r²SCAN+U run on Ge1 Mn1 O4 in Cmmm, no. 65, element: O finished: energy to create one oxygen vacancy on a crystal facet = 1.40 eV
r²SCAN+U run on Fe2 O5 Y1 in P-1, no. 2 finished: energy to create one oxygen vacancy on a crystal facet = -0.11 eV
DFT-r2SCAN run on Sr4AgO4(O2) in C2/c finished: energy to create one oxygen vacancy on a crystal facet = 0.68 eV
r²SCAN+U run on Fe2W2MoO12 in Pbcn, element: O, face: (0 1 0) finished: energy to create one oxygen vacancy on a crystal facet = 2.99 eV
r²SCAN+U with 0.7 eV on Mn run on Co2 Mn4 O11 in P-1, no. 2, element: O, u: Mn 0.7 finished: energy to create one oxygen vacancy on a crystal facet = 1.72 eV
DFT-r2SCAN run on Ca3MoO6 in R-3c, element: O finished: energy to create one oxygen vacancy on a crystal facet = 4.88 eV
DFT-r2SCAN run on magnesium bismuthate in P42/mnm, no. 136, element: O finished: energy to create one oxygen vacancy on a crystal facet = -0.82 eV
DFT-r2SCAN run on La2CuAlO6 in R-3, element: O finished: energy to create one oxygen vacancy on a crystal facet = 0.47 eV
r²SCAN+U run on As1 Fe1 O3 in R-3, no. 148, element: O finished: energy to create one oxygen vacancy on a crystal facet = 3.54 eV
r²SCAN+U run on Mg4 O14 W3 in C2/c, no. 15 finished: energy to create one oxygen vacancy on a crystal facet = 4.34 eV
r²SCAN+U run on LiCuVO4 in Imma, element: O finished: energy to create one oxygen vacancy on a crystal facet = 3.59 eV
DFT-r2SCAN run on Bi2 Na3 O6 in P2/c, no. 13, element: O finished: energy to create one oxygen vacancy on a crystal facet = -0.34 eV
r²SCAN+U run on Cr1 O36 Ti17 in Cm, no. 8, element: O finished: energy to create one oxygen vacancy on a crystal facet = 2.95 eV
r²SCAN+U run on LiNiVO4 in Imma, element: O finished: energy to create one oxygen vacancy on a crystal facet = 4.34 eV
r²SCAN+U run on Ni2 O7 Tm2 in Fd-3m, no. 227, element: O finished: energy to create one oxygen vacancy on a crystal facet = -0.45 eV
r²SCAN+U run on trititanium pentaoxide in C2/m, no. 12 finished: energy to create one oxygen vacancy on a crystal facet = 5.35 eV
r²SCAN+U run on Ag1 Ba4 Mo5 O20 in P-1, no. 2 finished: energy to create one oxygen vacancy on a crystal facet = -0.08 eV
DFT-r2SCAN run on O7 Sr1 Te2 in P212121, no. 19, element: O finished: energy to create one oxygen vacancy on a crystal facet = -0.21 eV
r²SCAN+U run on Na2 O8 P2 V1 in P-3, no. 147, element: O finished: energy to create one oxygen vacancy on a crystal facet = 4.39 eV
r²SCAN+U run on La12Ni8O27 in Cm, element: O, face: (0 0 1) finished: energy to create one oxygen vacancy on a crystal facet = 3.60 eV